{"compound": "tetragonal PdNiCuAl", "space_group": "#119", "method": "PBEsol", "lowest optical phonon at the zone centre (negative if imaginary) [cm⁻¹]": 151.2, "resistivity from phonons at 300 K (in the basal plane) [μΩ cm]": 5.748, "resistivity from phonons at 300 K (along c) [μΩ cm]": 2.745, "electron-phonon coupling constant λ": 0.145, "electrons' mean free path at 300 K [nm]": 25.90}
{"compound": "monoclinic SnTaNbO6", "space_group": "#8", "method": "SevenNet-l3i5 (machine-learned potential)", "lowest optical phonon at the zone centre (negative if imaginary) [cm⁻¹]": -73.30}
{"compound": "Sr4TeSe3", "space_group": "R-3m", "method": "optB88-vdW", "lowest optical phonon at the zone centre (negative if imaginary) [cm⁻¹]": 58.99}
{"compound": "monoclinic HfSn4S10", "space_group": "#12", "method": "r2SCAN+rVV10", "lowest optical phonon at the zone centre (negative if imaginary) [cm⁻¹]": 37.88}